Relaxed structures from a DFT study of interstitial H near the interface of SiO2 on Si(110)

They can include metastable forms and reference structures, such as a clean host or a free molecule. Learned potentials proposed many of the starting structures, and made any amorphous part.

A periodic cell (H7O73Si152, net moment 1 μB), relaxed in HSE06:
232
Lattice="10.8886 0 0 0 11.5491 0 -0.1241 0.8352 31.0585" pbc="T T T"
Si 1.526 4.086 0.544
Si 1.509 0.308 0.639
Si 7.926 2.16 0.65
Si 7.956 6.076 0.642
Si 2.867 6.042 0.686
Si 1.438 7.893 0.694
Si 2.726 9.86 0.739
Si 2.913 2.193 0.789
Si 8.061 9.923 0.817
Si 6.627 0.21 0.86
Si 6.669 4.13 0.868
Si 6.684 8.029 0.869
Si 0.026 4.111 2.442
Si 0.008 0.293 2.506
Si 9.5 2.196 2.452
Si 9.513 6.033 2.457
Si 10.875 7.951 2.563
Si 9.539 9.902 2.627
Si 4.065 6.034 2.71
Si 3.992 9.877 2.721
Si 5.342 0.244 2.786
Si 4.053 2.203 2.809
Si 5.398 4.116 2.801
Si 5.377 7.986 2.787
Si 1.285 0.276 4.517
Si 8.177 2.191 4.462
Si 1.278 4.122 4.482
Si 8.182 6.036 4.464
Si 1.289 7.957 4.542
Si 6.813 0.264 4.593
Si 2.626 2.201 4.628
Si 6.83 4.116 4.614
Si 2.645 6.038 4.566
Si 6.822 7.963 4.608
Si 2.626 9.89 4.597
Si 8.174 9.892 4.562
Si 9.488 2.19 6.427
Si 10.837 4.12 6.431
Si 9.485 6.044 6.433
Si 5.411 0.27 6.487
Si 10.842 0.268 6.46
Si 4.045 2.197 6.501
Si 5.418 4.117 6.498
Si 4.044 6.037 6.469
Si 5.412 7.963 6.497
Si 10.843 7.961 6.479
Si 4.043 9.891 6.483
Si 9.495 9.89 6.496
Si 1.328 0.267 8.38
Si 6.757 0.267 8.409
Si 2.684 2.195 8.411
Si 8.117 2.192 8.355
Si 1.321 4.118 8.36
Si 6.76 4.118 8.417
Si 2.688 6.039 8.395
Si 8.114 6.045 8.36
Si 1.329 7.964 8.396
Si 6.753 7.966 8.425
Si 2.689 9.89 8.412
Si 8.114 9.89 8.401
Si 4.039 2.193 10.331
Si 9.481 2.191 10.275
Si 5.398 4.119 10.335
Si 10.839 4.121 10.28
Si 4.037 6.043 10.328
Si 9.479 6.046 10.278
Si -0.042 7.966 10.316
Si 4.037 9.89 10.348
Si 9.485 9.888 10.31
Si 5.396 11.815 10.328
Si 10.843 11.814 10.298
Si 5.397 7.967 10.352
Si 2.659 2.192 12.231
Si 8.113 2.191 12.2
Si 1.307 4.122 12.209
Si 6.761 4.123 12.248
Si 2.668 6.048 12.243
Si 8.12 6.049 12.202
Si 8.129 9.887 12.234
Si 1.309 11.811 12.228
Si 6.763 11.804 12.238
Si 1.305 7.969 12.256
Si 6.756 7.974 12.278
Si 2.669 9.887 12.272
Si 4.042 2.181 14.127
Si 9.494 2.188 14.105
Si -0.052 4.117 14.127
Si 9.483 6.052 14.111
Si 5.37 11.804 14.136
Si 5.369 4.122 14.151
Si 4.031 6.067 14.167
Si -0.044 7.97 14.194
Si 5.391 7.98 14.217
Si 3.999 9.883 14.228
Si 9.483 9.889 14.156
Si -0.046 11.813 14.15
Si 8.055 2.189 15.928
Si 1.395 4.088 15.978
Si 8.085 6.032 15.988
Si 8.074 9.908 16.036
Si 6.728 11.82 16.046
Si 2.733 2.163 16.059
Si 6.733 4.114 16.061
Si 2.661 6.053 16.081
Si 1.296 11.845 16.083
Si 1.263 7.965 16.17
Si 6.733 7.98 16.166
Si 2.636 9.893 16.186
Si 9.489 5.922 17.836
Si 4.081 2.176 18
Si 5.393 4.116 18.014
Si 0.238 4.222 17.97
Si 4.039 6.034 17.991
Si 10.653 7.965 18.027
Si 9.391 9.973 17.953
Si -0.033 11.803 18.033
Si 5.421 11.796 17.998
Si 5.33 7.954 18.114
Si 3.995 9.95 18.151
Si 10.039 2.342 18.821
O 8.448 2.817 18.891
O 8.5 5.543 19.108
H 3.184 2.171 19.191
O 1.279 4.544 19.207
O 8.498 10.108 19.333
O 1.007 11.507 19.276
O 6.381 11.699 19.332
O 6.29 4.144 19.409
O 3.279 6.145 19.452
O 6.1 7.69 19.564
O 3.209 10.179 19.595
Si 7.882 4.146 19.651
H 10.519 2.254 20.23
Si 7.397 10.846 20.246
Si 2.053 5.48 20.258
Si 0.285 7.95 20.315
Si 1.833 10.628 20.341
O 1.09 6.636 20.829
O 1.048 9.295 20.78
H 9.851 7.946 20.964
Si 6.113 8.17 21.1
O 6.653 9.695 21.1
O 8.338 4.045 21.181
O 8.06 11.894 21.283
O 2.563 4.604 21.498
O 1.984 11.486 21.69
O 4.644 8.184 21.789
O 6.999 7.186 22.054
O 3.054 2.138 22.336
O 4.969 3.946 22.368
Si 3.372 3.705 22.535
Si 8.745 4.549 22.648
O 9.19 6.112 22.727
Si 7.7 0.797 22.794
O 6.594 1.961 22.83
Si 2.088 0.982 22.913
O 9.974 3.676 23.199
Si 8.12 7.223 23.24
O 0.705 1.65 23.424
Si 6.097 3.384 23.389
Si 4.471 8.311 23.392
O 8.447 8.812 23.426
O 7.39 4.342 23.525
O 9.035 1.244 23.552
O 7.048 11.107 23.558
O 3.256 9.286 23.759
Si 10.21 2.262 23.953
O 4.108 6.851 24.008
O 5.859 8.865 24.027
O 2.965 4.039 24.073
Si 7.264 9.656 24.183
O 2.72 11.781 24.207
H 0.427 9.206 24.581
O 0.832 10.072 24.587
Si 2.428 10.276 24.734
O 5.38 3.287 24.846
O 7.866 6.796 24.804
Si 3.925 3.794 25.361
Si 3.608 6.688 25.542
O 10.113 2.523 25.557
O 2.006 6.938 25.652
O 7.631 9.877 25.74
O 10.294 7.134 25.938
O 9.076 4.861 26.135
O 4.016 5.229 26.109
Si 8.815 6.452 26.073
H 6.738 12.224 26.235
O 3.293 2.672 26.319
O 2.899 10.038 26.271
O 4.367 7.84 26.366
Si 9.473 3.419 26.744
Si 0.812 7.02 26.735
Si 6.814 10.859 26.753
O 5.345 10.26 26.941
Si 4.095 9.278 27.053
O 8.147 2.787 27.436
O 8.114 7.013 27.414
O 1.397 1.288 27.599
Si 2.67 2.266 27.74
O 0.891 5.752 27.701
O 1.023 8.294 27.691
O 10.503 3.568 27.985
O 7.515 10.855 28.207
O 9.891 12.008 28.376
O 2.194 3.616 28.5
O 9.707 9.411 28.528
O 3.759 1.476 28.64
Si 0.811 4.443 28.614
O 3.882 8.907 28.617
O 7.37 4.941 28.72
Si 7.461 3.347 28.794
Si 7.406 6.538 28.781
Si 0.567 12.103 28.771
O 5.944 2.824 28.884
O 5.899 7.128 28.869
Si 0.38 9.166 28.869
O 1.137 10.596 28.937
Si 8.948 10.792 28.896
Si 4.758 7.992 29.631
Si 4.812 2.047 29.718
O 8.307 2.922 30.121
O 8.278 6.971 30.09
O 0.697 1.308 30.198
O 0.571 4.833 30.164
O 0.499 8.496 30.33
O 3.748 7.01 30.432
O 8.825 10.876 30.497
O 5.525 0.884 30.58
O 4.006 3.021 30.725
O 5.517 8.981 30.654
H 3.546 10.693 30.658
H 5.581 5.02 30.799

A periodic cell (H7O73Si152, charge -1), relaxed in HSE06:
232
Lattice="10.8886 0 0 0 11.5491 0 -0.1241 0.8352 31.0585" pbc="T T T"
Si 1.523 4.087 0.541
Si 1.509 0.309 0.644
Si 7.929 2.16 0.648
Si 7.956 6.078 0.649
Si 2.866 6.042 0.691
Si 1.438 7.893 0.696
Si 2.727 9.861 0.742
Si 2.912 2.196 0.789
Si 8.06 9.924 0.82
Si 6.625 0.212 0.857
Si 6.671 4.13 0.871
Si 6.681 8.03 0.873
Si 0.027 4.111 2.442
Si 0.01 0.293 2.51
Si 9.501 2.196 2.452
Si 9.514 6.033 2.462
Si 10.877 7.951 2.567
Si 9.538 9.903 2.63
Si 4.066 6.033 2.712
Si 3.994 9.878 2.724
Si 5.344 0.245 2.786
Si 4.053 2.204 2.809
Si 5.401 4.116 2.804
Si 5.378 7.985 2.791
Si 1.288 0.275 4.521
Si 8.181 2.19 4.464
Si 1.28 4.121 4.484
Si 8.185 6.035 4.47
Si 1.291 7.957 4.546
Si 6.815 0.264 4.595
Si 2.63 2.2 4.631
Si 6.832 4.115 4.619
Si 2.648 6.037 4.57
Si 6.824 7.962 4.612
Si 2.63 9.89 4.602
Si 8.177 9.892 4.566
Si 9.491 2.189 6.429
Si 10.842 4.118 6.434
Si 9.489 6.042 6.44
Si 5.417 0.268 6.493
Si 10.847 0.268 6.464
Si 4.05 2.196 6.505
Si 5.425 4.116 6.506
Si 4.049 6.035 6.473
Si 5.418 7.961 6.503
Si 10.848 7.96 6.484
Si 4.048 9.89 6.488
Si 9.499 9.889 6.501
Si 1.333 0.265 8.384
Si 6.764 0.265 8.416
Si 2.691 2.193 8.416
Si 8.127 2.19 8.36
Si 1.326 4.116 8.362
Si 6.767 4.115 8.426
Si 2.694 6.037 8.399
Si 8.123 6.042 8.37
Si 1.335 7.962 8.402
Si 6.76 7.964 8.432
Si 2.696 9.888 8.419
Si 8.122 9.888 8.409
Si 4.045 2.191 10.336
Si 9.486 2.188 10.283
Si -0.041 4.116 10.284
Si 5.406 4.117 10.346
Si 4.045 6.04 10.331
Si 9.489 6.043 10.289
Si -0.029 7.963 10.328
Si 9.495 9.885 10.32
Si -0.036 11.813 10.303
Si 5.404 11.813 10.336
Si 5.406 7.965 10.359
Si 4.045 9.887 10.354
Si 2.669 2.19 12.239
Si 8.13 2.187 12.211
Si 1.315 4.119 12.212
Si 2.684 6.04 12.249
Si 8.129 6.042 12.215
Si 8.136 9.889 12.243
Si 1.318 11.809 12.234
Si 6.77 11.808 12.245
Si 6.769 4.114 12.259
Si 1.324 7.967 12.268
Si 6.768 7.97 12.285
Si 2.685 9.891 12.283
Si 4.061 2.179 14.13
Si 9.454 2.18 14.141
Si 10.829 4.088 14.115
Si 9.494 6.04 14.125
Si -0.049 11.83 14.144
Si 5.413 4.103 14.191
Si 4.058 6.046 14.168
Si -0.046 7.97 14.192
Si 5.395 7.976 14.22
Si 4.029 9.897 14.234
Si 9.491 9.894 14.166
Si 5.412 11.816 14.171
Si 1.387 4.078 15.966
Si 2.648 6.049 16.049
Si 8.072 6.011 15.99
Si 8.062 9.922 16.038
Si 6.826 11.914 16.044
Si 2.744 2.163 16.058
Si 6.828 4.017 16.069
Si 1.298 11.849 16.076
Si 8.346 2.184 16.199
Si 1.269 7.969 16.159
Si 6.74 7.975 16.164
Si 2.642 9.9 16.175
Si 9.491 5.912 17.827
Si 0.186 4.168 17.936
Si 4.025 6.021 17.946
Si 9.408 9.974 17.934
Si 4.11 2.183 17.991
Si 5.418 4.133 17.979
Si 10.651 7.959 18.012
Si -0.03 11.81 18.027
Si 5.462 11.806 17.96
Si 5.312 7.949 18.102
Si 4.016 9.972 18.13
Si 9.857 2.31 18.616
O 8.304 2.83 18.97
O 8.521 5.559 19.124
H 3.211 2.17 19.182
O 1.202 4.461 19.213
O 8.517 10.106 19.327
O 0.987 11.476 19.287
O 6.383 11.684 19.327
O 6.235 4.271 19.421
O 3.23 6.075 19.393
O 6.08 7.683 19.561
O 3.24 10.22 19.581
Si 7.827 4.2 19.676
H 10.366 2.241 20.041
Si 2.012 5.417 20.213
Si 7.409 10.84 20.23
Si 0.31 7.934 20.29
Si 1.849 10.616 20.328
O 1.075 6.59 20.799
O 1.124 9.248 20.773
H 9.888 7.966 20.967
Si 6.114 8.171 21.089
O 6.671 9.687 21.097
O 8.244 4.124 21.222
O 8.058 11.883 21.285
O 2.556 4.57 21.468
O 1.98 11.467 21.695
O 4.645 8.197 21.788
O 6.991 7.192 22.066
O 3.071 2.12 22.345
O 4.968 3.953 22.376
Si 3.369 3.696 22.515
Si 8.719 4.571 22.674
Si 7.699 0.802 22.783
O 6.604 1.977 22.829
O 9.186 6.127 22.777
Si 2.083 0.974 22.904
O 9.953 3.678 23.184
Si 8.107 7.241 23.252
O 0.705 1.659 23.416
Si 6.095 3.391 23.397
Si 4.467 8.319 23.386
O 8.437 8.83 23.434
O 9.034 1.236 23.554
O 7.384 4.348 23.586
O 7.03 11.126 23.565
O 3.242 9.281 23.76
Si 10.204 2.267 23.934
O 4.11 6.858 24.006
O 5.845 8.882 24.038
O 2.952 4.042 24.054
Si 7.251 9.675 24.183
O 2.7 11.779 24.213
H 0.445 9.182 24.453
O 0.823 10.046 24.614
Si 2.418 10.272 24.733
O 5.359 3.274 24.848
O 7.843 6.826 24.822
Si 3.905 3.793 25.343
O 10.109 2.537 25.543
Si 3.6 6.69 25.534
O 1.998 6.946 25.641
O 7.622 9.894 25.741
O 10.285 7.141 25.94
O 9.065 4.874 26.135
O 3.998 5.227 26.098
Si 8.804 6.465 26.074
O 3.267 2.677 26.308
O 2.9 10.042 26.271
H 6.712 12.233 26.252
O 4.356 7.834 26.373
Si 9.47 3.43 26.731
Si 0.807 7.029 26.727
Si 6.804 10.865 26.759
O 5.342 10.252 26.957
Si 4.088 9.274 27.056
O 8.148 2.794 27.431
O 8.115 7.023 27.425
O 1.392 1.291 27.603
Si 2.664 2.272 27.734
O 0.893 5.758 27.693
O 1.022 8.296 27.692
O 10.501 3.578 27.974
O 7.513 10.86 28.21
O 9.889 12.01 28.38
O 2.189 3.62 28.499
O 9.706 9.414 28.529
O 3.76 1.486 28.629
Si 0.808 4.451 28.607
O 3.874 8.904 28.621
O 7.372 4.945 28.722
Si 7.464 3.35 28.791
Si 7.405 6.542 28.787
Si 0.564 12.105 28.775
O 5.945 2.829 28.881
O 5.897 7.128 28.873
Si 0.379 9.168 28.869
O 1.135 10.598 28.938
Si 8.946 10.793 28.898
Si 4.755 7.992 29.634
Si 4.812 2.052 29.713
O 8.309 2.923 30.117
O 8.277 6.974 30.096
O 0.695 1.308 30.202
O 0.57 4.84 30.158
O 0.499 8.498 30.33
O 3.747 7.008 30.434
O 8.824 10.874 30.499
O 5.524 0.889 30.574
O 4.002 3.024 30.719
O 5.515 8.982 30.655
H 3.542 10.695 30.658
H 5.585 5.022 30.801

A periodic cell (H7O73Si152, net moment 1 μB), relaxed in HSE06:
232
Lattice="10.8886 0 0 0 11.5491 0 -0.1241 0.8352 31.0585" pbc="T T T"
Si 1.531 4.087 0.552
Si 1.516 0.309 0.65
Si 7.934 2.158 0.655
Si 2.871 6.041 0.7
Si 7.963 6.077 0.665
Si 1.444 7.893 0.701
Si 2.733 9.86 0.744
Si 2.918 2.195 0.794
Si 8.065 9.924 0.829
Si 6.63 0.212 0.859
Si 6.679 4.129 0.878
Si 6.689 8.029 0.883
Si 0.033 4.11 2.449
Si 0.017 0.293 2.517
Si 9.509 2.195 2.457
Si 9.524 6.034 2.47
Si -0.004 7.953 2.572
Si 9.546 9.904 2.635
Si 4.074 6.035 2.718
Si 4 9.879 2.726
Si 5.35 0.246 2.789
Si 4.061 2.204 2.813
Si 5.406 4.116 2.809
Si 5.384 7.987 2.798
Si 1.297 0.277 4.525
Si 8.188 2.191 4.466
Si 1.289 4.122 4.486
Si 8.192 6.036 4.473
Si 1.3 7.959 4.548
Si 6.824 0.265 4.595
Si 2.637 2.202 4.634
Si 6.842 4.116 4.619
Si 2.654 6.039 4.571
Si 6.834 7.964 4.615
Si 2.636 9.892 4.603
Si 8.185 9.894 4.569
Si 9.502 2.191 6.43
Si 10.85 4.121 6.435
Si 9.499 6.045 6.44
Si 5.424 0.271 6.49
Si 10.855 0.269 6.468
Si 4.06 2.198 6.505
Si 5.432 4.118 6.502
Si 4.06 6.038 6.468
Si 5.426 7.964 6.502
Si 10.855 7.963 6.483
Si 4.058 9.892 6.486
Si 9.508 9.892 6.501
Si 1.346 0.268 8.384
Si 6.772 0.269 8.411
Si 2.701 2.196 8.414
Si 8.132 2.194 8.356
Si 1.339 4.119 8.358
Si 6.776 4.119 8.42
Si 2.705 6.041 8.389
Si 8.13 6.046 8.365
Si 1.347 7.966 8.396
Si 6.77 7.969 8.428
Si 2.707 9.892 8.415
Si 8.129 9.893 8.405
Si 4.054 2.195 10.335
Si 9.504 2.192 10.27
Si -0.031 4.12 10.275
Si 5.413 4.119 10.335
Si 4.059 6.046 10.313
Si 9.506 6.048 10.276
Si -0.024 7.972 10.316
Si 4.056 9.892 10.348
Si 9.506 9.893 10.31
Si -0.026 11.816 10.301
Si 5.41 11.818 10.328
Si 5.415 7.97 10.353
Si 2.674 2.195 12.237
Si 8.138 2.186 12.187
Si 1.326 4.13 12.203
Si 6.788 4.125 12.24
Si 8.152 6.047 12.199
Si 2.685 6.056 12.216
Si 8.15 9.891 12.232
Si 1.326 11.813 12.233
Si 6.783 11.808 12.232
Si 1.323 7.977 12.253
Si 6.789 7.971 12.268
Si 2.693 9.892 12.274
Si 4.069 2.188 14.124
Si 9.522 2.195 14.081
Si -0.033 4.124 14.125
Si 5.389 4.129 14.137
Si 4.066 6.074 14.11
Si 9.503 6.055 14.114
Si 5.408 11.815 14.141
Si -0.031 7.977 14.184
Si 5.418 7.979 14.19
Si 4.053 9.885 14.212
Si 9.491 9.882 14.167
Si -0.035 11.805 14.157
Si 8.125 2.222 15.942
Si 1.442 4.114 15.954
Si 8.082 6.046 15.977
Si 2.692 6.08 16.002
Si 8.064 9.887 16.037
Si 1.402 11.835 16.028
Si 2.79 2.196 16.076
Si 6.737 4.126 16.051
Si 1.287 7.982 16.149
Si 6.766 11.833 16.051
Si 6.698 7.97 16.178
Si 2.71 9.875 16.175
Si 9.419 2.633 17.819
Si 9.484 5.976 17.817
Si 0.171 4.249 17.86
Si 3.974 6.01 17.945
Si 9.392 9.866 17.938
Si 0.159 11.46 17.941
Si 4.131 2.186 18.023
Si 5.4 4.159 18.012
Si 10.708 7.941 18.028
Si 5.466 11.8 18.002
Si 5.297 7.919 18.15
Si 4.042 9.955 18.168
H 10.098 1.219 18.252
O 8.385 2.947 19.035
O 8.537 5.648 19.136
H 3.215 2.171 19.202
O 0.996 4.28 19.297
O 3.028 5.961 19.291
O 8.571 10.135 19.34
O 0.991 11.396 19.332
O 6.446 11.713 19.323
O 6.254 4.333 19.425
O 6.084 7.656 19.591
O 3.265 10.21 19.617
Si 7.837 4.312 19.719
Si 1.887 5.293 20.206
Si 7.448 10.854 20.246
Si 0.306 7.885 20.323
Si 1.881 10.549 20.394
O 0.975 6.482 20.801
O 1.193 9.154 20.806
H 9.879 7.989 20.977
Si 6.13 8.178 21.114
O 6.691 9.692 21.073
O 8.242 4.199 21.25
O 8.094 11.891 21.302
O 2.527 4.486 21.433
O 1.956 11.434 21.729
O 4.66 8.216 21.802
O 7.013 7.206 22.085
O 3.08 2.076 22.352
O 4.956 3.938 22.359
Si 3.361 3.658 22.512
Si 8.713 4.599 22.722
Si 7.707 0.809 22.801
O 6.628 2 22.809
O 9.197 6.148 22.828
Si 2.074 0.957 22.934
O 9.934 3.671 23.19
Si 8.114 7.266 23.292
O 0.697 1.667 23.407
Si 6.086 3.395 23.395
Si 4.471 8.329 23.406
O 8.438 8.856 23.456
O 9.035 1.228 23.589
O 7.362 4.37 23.602
O 7.008 11.136 23.554
O 3.249 9.295 23.769
Si 10.202 2.268 23.958
O 2.938 4.025 24.039
O 4.109 6.863 24.007
O 5.852 8.887 24.053
Si 7.247 9.698 24.204
O 2.677 11.77 24.245
O 0.815 10.038 24.612
H 0.408 9.174 24.654
O 5.339 3.258 24.833
Si 2.407 10.257 24.761
O 7.841 6.848 24.854
Si 3.888 3.782 25.338
Si 3.601 6.689 25.539
O 10.123 2.549 25.559
O 2.001 6.955 25.649
O 7.624 9.936 25.753
O 10.294 7.152 25.947
O 9.073 4.882 26.138
O 3.989 5.218 26.083
Si 8.813 6.475 26.098
O 3.25 2.671 26.302
O 2.893 10.017 26.291
H 6.681 12.254 26.288
O 4.367 7.825 26.379
Si 9.475 3.44 26.747
Si 0.814 7.03 26.742
Si 6.792 10.884 26.786
O 5.339 10.246 26.967
Si 4.092 9.261 27.072
O 8.151 2.799 27.435
O 8.133 7.03 27.449
O 1.391 1.289 27.613
Si 2.663 2.27 27.74
O 0.901 5.756 27.699
O 1.023 8.299 27.703
O 10.502 3.585 27.99
O 7.508 10.869 28.231
O 9.888 12.014 28.389
O 2.195 3.62 28.502
O 9.704 9.417 28.534
O 3.769 1.489 28.626
Si 0.816 4.452 28.62
O 3.878 8.888 28.634
O 7.386 4.946 28.731
Si 7.469 3.351 28.8
Si 7.417 6.542 28.807
Si 0.563 12.106 28.786
O 5.949 2.834 28.886
O 5.907 7.124 28.886
Si 0.377 9.17 28.882
Si 8.946 10.797 28.909
O 1.133 10.599 28.95
Si 4.763 7.983 29.65
Si 4.816 2.055 29.716
O 8.314 2.919 30.124
O 8.288 6.974 30.114
O 0.697 1.311 30.212
O 0.579 4.844 30.169
O 0.498 8.497 30.34
O 3.756 6.997 30.448
O 8.833 10.873 30.511
O 5.529 0.891 30.577
O 4.004 3.024 30.722
O 5.52 8.977 30.667
H 3.55 10.695 30.661
H 5.595 5.023 30.806
